DFT results

DFT-PBE predicts that PbCuO2 [P4/mmm] (remark: doubtful: it includes the strain energy of another functional's geometry) has a formation energy of -0.67 eV per atom.
PBE+D3(BJ) gives Bi6Te5Se [P3m1] (ε_biax = -2% in the (0001) plane) an energy relative to the unstrained cell of 5.553 meV/atom and a mean in-plane stress, positive in tension of -1.377 GPa.